Computed values

| compound | system | method | result |
|---|---|---|---|
| free pair of neutral calcium and lutetium atoms | lowest-energy electronic state found | scalar-relativistic r2SCAN | E_HOMO at R = 0.7 Å -4.17 eV; E_HOMO at R = 0.8 Å -3.86 eV; E_HOMO at R = 0.9 Å -4.28 eV; E_HOMO at R = 1 Å -4.16 eV; E_HOMO at R = 1.1 Å -3.00 eV; E_HOMO at R = 1.2 Å -3.24 eV |
| free pair of neutral lanthanum and bismuth atoms | lowest-energy electronic state found | scalar-relativistic r2SCAN | E_HOMO at R = 0.9 Å -3.58 eV; E_HOMO at R = 1 Å -3.29 eV; E_HOMO at R = 1.1 Å -2.96 eV; E_HOMO at R = 1.2 Å -2.02 eV; E_HOMO at R = 1.3 Å -2.36 eV; E_HOMO at R = 1.4 Å -2.41 eV |
| an isolated pair of neutral Ne and Mg atoms | lowest electronic state found | scalar-relativistic r2SCAN | E_HOMO at R = 0.8 Å -3.84 eV; E_HOMO at R = 0.9 Å -4.23 eV; E_HOMO at R = 1 Å -4.17 eV; E_HOMO at R = 1.1 Å -4.14 eV; E_HOMO at R = 1.2 Å -4.13 eV; E_HOMO at R = 1.3 Å -4.12 eV |
| free pair of neutral boron and tungsten atoms | lowest-energy electronic state found | scalar-relativistic r2SCAN | E_HOMO at R = 0.45 Å -3.86 eV; E_HOMO at R = 0.5 Å -3.41 eV; E_HOMO at R = 0.6 Å -2.87 eV; E_HOMO at R = 0.7 Å -2.63 eV; E_HOMO at R = 0.8 Å -3.84 eV; E_HOMO at R = 0.9 Å -4.06 eV |
| an isolated pair of neutral As and Pb atoms | lowest electronic state found | scalar-relativistic r2SCAN | E_HOMO at R = 1.4 Å -4.38 eV; E_HOMO at R = 1.5 Å -4.76 eV; E_HOMO at R = 1.6 Å -5.12 eV; E_HOMO at R = 1.8 Å -5.73 eV; E_HOMO at R = 2 Å -5.99 eV; E_HOMO at R = 2.2 Å -5.63 eV |
| an isolated pair of neutral Ga and Cs atoms | lowest electronic state found | scalar-relativistic r2SCAN | E_HOMO at R = 2.2 Å -2.86 eV; E_HOMO at R = 2.4 Å -2.72 eV; E_HOMO at R = 2.6 Å -2.59 eV; E_HOMO at R = 2.8 Å -2.47 eV |
| free pair of neutral potassium and calcium atoms | lowest-energy electronic state found | scalar-relativistic r2SCAN | E_HOMO at R = 0.5 Å -3.35 eV; E_HOMO at R = 0.6 Å -4.80 eV; E_HOMO at R = 0.7 Å -5.61 eV; E_HOMO at R = 0.8 Å -4.98 eV; E_HOMO at R = 0.9 Å -4.30 eV; E_HOMO at R = 1 Å -3.85 eV |
| free pair of neutral chlorine and iridium atoms | lowest-energy electronic state found | scalar-relativistic r2SCAN | E_HOMO at R = 1.3 Å -5.34 eV; E_HOMO at R = 1.4 Å -5.41 eV; E_HOMO at R = 1.5 Å -5.57 eV; E_HOMO at R = 1.6 Å -5.47 eV; E_HOMO at R = 1.8 Å -5.17 eV; E_HOMO at R = 2 Å -5.43 eV |
| an isolated pair of neutral In and Tl atoms | lowest electronic state found | scalar-relativistic r2SCAN | E_HOMO at R = 2.6 Å -4.02 eV |
| free pair of neutral boron and antimony atoms | lowest-energy electronic state found | scalar-relativistic r2SCAN | E_HOMO at R = 0.4 Å -6.68 eV; E_HOMO at R = 0.45 Å -7.54 eV; E_HOMO at R = 0.5 Å -7.31 eV; E_HOMO at R = 0.6 Å -7.40 eV; E_HOMO at R = 0.7 Å -7.64 eV; E_HOMO at R = 0.8 Å -7.86 eV |
| free pair of neutral vanadium and xenon atoms | lowest-energy electronic state found | scalar-relativistic r2SCAN | E_HOMO at R = 0.3 Å -6.01 eV; E_HOMO at R = 0.35 Å -3.29 eV; E_HOMO at R = 0.4 Å -4.85 eV; E_HOMO at R = 0.45 Å -5.77 eV; E_HOMO at R = 0.5 Å -5.02 eV; E_HOMO at R = 0.6 Å -4.30 eV |
| free pair of neutral titanium and arsenic atoms | lowest-energy electronic state found | scalar-relativistic r2SCAN | E_HOMO at R = 1.2 Å -3.25 eV; E_HOMO at R = 1.3 Å -3.56 eV; E_HOMO at R = 1.4 Å -3.94 eV; E_HOMO at R = 1.5 Å -3.84 eV; E_HOMO at R = 1.6 Å -3.76 eV; E_HOMO at R = 1.8 Å -4.40 eV |
| an isolated pair of neutral B and Rh atoms | lowest electronic state found | scalar-relativistic r2SCAN | E_HOMO at R = 0.9 Å -4.44 eV; E_HOMO at R = 1 Å -5.38 eV; E_HOMO at R = 1.1 Å -5.12 eV; E_HOMO at R = 1.2 Å -4.96 eV; E_HOMO at R = 1.3 Å -4.85 eV; E_HOMO at R = 1.4 Å -4.76 eV |
| free pair of neutral lithium and tellurium atoms | lowest-energy electronic state found | scalar-relativistic r2SCAN | E_HOMO at R = 0.1 Å -2.22 eV; E_HOMO at R = 0.125 Å -2.23 eV; E_HOMO at R = 0.15 Å -2.01 eV; E_HOMO at R = 0.2 Å -4.03 eV; E_HOMO at R = 0.25 Å -5.21 eV; E_HOMO at R = 0.3 Å -4.74 eV |
| free pair of neutral chromium and thallium atoms | lowest-energy electronic state found | scalar-relativistic r2SCAN | E_HOMO at R = 0.7 Å -3.72 eV; E_HOMO at R = 0.8 Å -3.76 eV; E_HOMO at R = 0.9 Å -3.87 eV; E_HOMO at R = 1 Å -3.90 eV; E_HOMO at R = 1.1 Å -4.18 eV; E_HOMO at R = 1.2 Å -4.69 eV |
| free pair of neutral phosphorus and sulfur atoms | lowest-energy electronic state found | scalar-relativistic r2SCAN | E_HOMO at R = 0.9 Å -2.38 eV; E_HOMO at R = 1 Å -2.47 eV; E_HOMO at R = 1.1 Å -2.57 eV; E_HOMO at R = 1.2 Å -2.77 eV; E_HOMO at R = 1.3 Å -3.03 eV; E_HOMO at R = 1.4 Å -3.33 eV |
| free pair of neutral helium and niobium atoms | lowest-energy electronic state found | scalar-relativistic r2SCAN | E_HOMO at R = 0.7 Å -3.02 eV; E_HOMO at R = 0.8 Å -3.01 eV; E_HOMO at R = 0.9 Å -3.05 eV; E_HOMO at R = 1 Å -3.11 eV; E_HOMO at R = 1.1 Å -3.17 eV; E_HOMO at R = 1.2 Å -3.22 eV |
| free pair of neutral krypton and antimony atoms | lowest-energy electronic state found | scalar-relativistic r2SCAN | E_HOMO at R = 2.2 Å -3.76 eV; E_HOMO at R = 2.4 Å -3.87 eV; E_HOMO at R = 2.6 Å -3.99 eV; E_HOMO at R = 2.8 Å -4.54 eV; E_HOMO at R = 3 Å -4.95 eV; E_HOMO at R = 3.25 Å -5.31 eV |
| free pair of neutral lithium and zinc atoms | lowest-energy electronic state found | scalar-relativistic r2SCAN | E_HOMO at R = 0.7 Å -4.28 eV; E_HOMO at R = 0.8 Å -4.05 eV; E_HOMO at R = 0.9 Å -3.86 eV; E_HOMO at R = 1 Å -3.69 eV; E_HOMO at R = 1.1 Å -3.52 eV; E_HOMO at R = 1.2 Å -3.35 eV |
| free pair of neutral strontium and molybdenum atoms | lowest-energy electronic state found | scalar-relativistic r2SCAN | E_HOMO at R = 0.3 Å -4.24 eV; E_HOMO at R = 0.4 Å -1.25 eV; E_HOMO at R = 0.45 Å -5.50 eV; E_HOMO at R = 0.5 Å -6.11 eV; E_HOMO at R = 0.6 Å -5.87 eV; E_HOMO at R = 0.7 Å -6.01 eV |
| free pair of neutral nitrogen and selenium atoms | lowest-energy electronic state found | scalar-relativistic r2SCAN | E_HOMO at R = 0.9 Å -3.11 eV; E_HOMO at R = 1 Å -3.19 eV; E_HOMO at R = 1.1 Å -3.40 eV; E_HOMO at R = 1.2 Å -3.70 eV; E_HOMO at R = 1.3 Å -4.04 eV; E_HOMO at R = 1.4 Å -4.42 eV |
| free pair of neutral scandium and indium atoms | lowest-energy electronic state found | scalar-relativistic r2SCAN | E_HOMO at R = 1.3 Å -3.83 eV; E_HOMO at R = 1.4 Å -3.81 eV; E_HOMO at R = 1.5 Å -3.78 eV; E_HOMO at R = 1.6 Å -3.73 eV; E_HOMO at R = 1.8 Å -3.73 eV; E_HOMO at R = 2 Å -3.50 eV |
| free pair of neutral barium and iridium atoms | lowest-energy electronic state found | scalar-relativistic r2SCAN | E_HOMO at R = 0.4 Å -3.88 eV; E_HOMO at R = 0.45 Å -3.94 eV; E_HOMO at R = 0.5 Å -3.36 eV; E_HOMO at R = 0.6 Å -3.66 eV; E_HOMO at R = 0.7 Å -3.62 eV; E_HOMO at R = 0.8 Å -2.09 eV |
| free pair of neutral oxygen and lead atoms | lowest-energy electronic state found | scalar-relativistic r2SCAN | E_HOMO at R = 1.1 Å -2.87 eV; E_HOMO at R = 1.2 Å -3.55 eV; E_HOMO at R = 1.3 Å -4.38 eV; E_HOMO at R = 1.4 Å -5.09 eV; E_HOMO at R = 1.5 Å -5.62 eV; E_HOMO at R = 1.6 Å -6.00 eV |